LAK on r2SCAN geometries gives a Ga atom (bonded to 4 O; 3.92 Å from the defect) at an O vacancy holding one H (charge +1; as H on metal; the missing O was bonded to 3 In; nearest metals In at 2.1 Å, In at 2.2 Å, In at 2.3 Å, In at 3.5 Å and In at 3.8 Å) in amorphous In-Ga-Zn oxide (In:Ga:Zn = 10:1:1) (remark: such values missed their lab check; a learned potential made the glass) a ⁷¹Ga quadrupole coupling constant (C_Q) of 16.2 MHz. LAK on r2SCAN geometries predicts that a Ga atom (bonded to 5 O; 3.17 Å from the defect) at interstitial H (charge -1; as a hydroxyl; nearest metals In at 2.4 Å, Zn at 2.5 Å, Ga at 2.6 Å, Zn at 2.9 Å and In at 3.0 Å) in amorphous InGaZnO4 (a-InGaZnO4) (remark: such values missed their lab check; a learned potential made the glass; the structure isn't a minimum in HSE06; it may ionize in a larger cell; metals trap two of the electrons, and in HSE06 such forms are almost never as stable as charge +1) has a ⁷¹Ga quadrupole coupling constant (C_Q) of -14.5 MHz. LAK on r2SCAN geometries gives a Ga atom (bonded to 4 O; 2.60 Å from the defect) at interstitial H (charge -1; as a hydroxyl; nearest metals Ga at 2.3 Å, Zn at 2.5 Å, Ga at 2.6 Å, In at 2.8 Å and In at 2.8 Å) in amorphous oxide with a metal composition of In:Ga:Zn = 3:2:1 (remark: such values missed their lab check; a learned potential made the glass; metals trap two of the electrons, and in HSE06 such forms are almost never as stable as charge +1; includes a lasting rearrangement of the glass) a ⁷¹Ga quadrupole coupling constant (C_Q) of -20.4 MHz. r2SCAN gives a Ga atom (bonded to 5 O at 1.87 to 2.00 Å) (the lower in coupling of 2 such) in amorphous In-Ga-Zn oxide (In:Ga:Zn = 1:3:2) (defect-free, quenched sample 7) (remark: such values missed their lab check; a learned potential made the glass) a ⁷¹Ga quadrupole coupling constant (C_Q) of -20.4 MHz and an EFG asymmetry parameter η of 0.70. HSE06 on r2SCAN geometries gives a Ga atom (neighbours O at 1.80, 1.82 and 1.84 Å; H at 1.71 Å; nearest metal Zn at 2.89 Å; 1.71 Å from the defect) at an O vacancy holding one H (charge +1; as H on metal; the missing O was bonded to 1 Ga and 2 Zn; nearest metals Zn at 1.9 Å, Ga at 1.9 Å, Zn at 2.3 Å, Zn at 3.5 Å and In at 3.6 Å) in amorphous oxide with a metal composition of In:Ga:Zn = 1:1:4 (remark: such values missed their lab check; a learned potential made the glass) a ⁷¹Ga quadrupole coupling constant (C_Q) of -17.8 MHz and an EFG asymmetry parameter η of 0.80. HSE06 on r2SCAN geometries gives a Ga atom (bonded to 4 O at 1.78 to 1.90 Å) in amorphous oxide with a metal composition of In:Ga:Zn = 2:2:1 (quenched structure 7, no defects) (remark: such values missed their lab check; a learned potential made the glass) a ⁷¹Ga quadrupole coupling constant (C_Q) of -20.9 MHz. LAK on r2SCAN geometries gives a Ga atom (bonded to 5 O at 1.86 to 2.09 Å) in amorphous Ga2O3 (a-Ga2O3) (quenched structure 3, no defects) (remark: such values missed their lab check; a learned potential made the glass) a ⁷¹Ga quadrupole coupling constant (C_Q) of 15.8 MHz. r2SCAN gives a Ga atom (bonded to 4 O; 3.36 Å from the defect) at interstitial H (charge -1; as H on metal; nearest metals Ga at 1.6 Å, Ga at 2.2 Å, Ga at 3.0 Å, Zn at 3.1 Å and Zn at 3.3 Å) in amorphous Ga-Zn oxide (Ga:Zn = 1:1) (remark: such values missed their lab check; a learned potential made the glass; usually not the lowest form at this charge) a ⁷¹Ga quadrupole coupling constant (C_Q) of 13.0 MHz and an EFG asymmetry parameter η of 0.48. r2SCAN predicts that a Ga atom (bonded to 5 O; 3.73 Å from the defect) at an O vacancy holding one H (charge -1; as H on metal; the missing O was bonded to 1 In and 2 Zn; nearest metals Zn at 1.6 Å, Zn at 1.9 Å, In at 2.0 Å, Zn at 3.0 Å and Zn at 3.1 Å) in amorphous oxide with a metal composition of In:Ga:Zn = 1:1:2 (remark: such values missed their lab check; a learned potential made the glass; it may ionize in a larger cell; metals trap two of the electrons, and in HSE06 such forms are almost never as stable as charge +1) has a ⁷¹Ga quadrupole coupling constant (C_Q) of -28.1 MHz and an EFG asymmetry parameter η of 0.53. HSE06 on r2SCAN geometries gives a Ga atom (with a share of the trapped electrons; neighbours O at 1.90, 1.94 and 1.97 Å; nearest metal In at 2.75 Å; 1.58 Å from the defect) at an O vacancy (charge 0; the missing O was bonded to 3 In and 1 Ga; nearest metals Ga at 1.6 Å, In at 1.9 Å, In at 2.4 Å, In at 2.4 Å and Ga at 3.5 Å) in amorphous oxide with a metal composition of In:Ga:Zn = 2:1:2 (remark: such values missed their lab check; a learned potential made the glass) a ⁷¹Ga quadrupole coupling constant (C_Q) of -20.3 MHz and an EFG asymmetry parameter η of 0.27. r2SCAN with semicore states gives a Ga atom (bonded to 5 O at 1.88 to 1.99 Å) in amorphous Ga-Zn mixed oxide with a molar Ga-to-Zn ratio of 5:1 (quenched structure 1, no defects) (remark: such values missed their lab check; a learned potential made the glass) a ⁷¹Ga quadrupole coupling constant (C_Q) of 13.7 MHz. r2SCAN gives a Ga atom (bonded to 4 O; 3.78 Å from the defect) (the lower in coupling of 2 such) at an O vacancy (charge 0; the missing O was bonded to 2 In and 1 Ga; nearest metals Ga at 1.4 Å, In at 1.8 Å, In at 2.3 Å, Zn at 2.7 Å and Zn at 3.4 Å) in amorphous oxide with a metal composition of In:Ga:Zn = 4:2:3 (remark: such values missed their lab check; a learned potential made the glass) a ⁷¹Ga quadrupole coupling constant (C_Q) of 11.1 MHz and an EFG asymmetry parameter η of 0.22.